First-principles data

Calculations on the antipolar Pbca phase of Hf0.5Zr0.5O2 with 12.5% cation-site Nb and 6.25% anion-site N substitution (fully relaxed, single Hf14Zr14Nb4O60N4 SQS) with PBEsol (remark: not checked against measurements) yield a ΔE relative to the polar Pca2_1 phase of -5.0 meV per formula unit.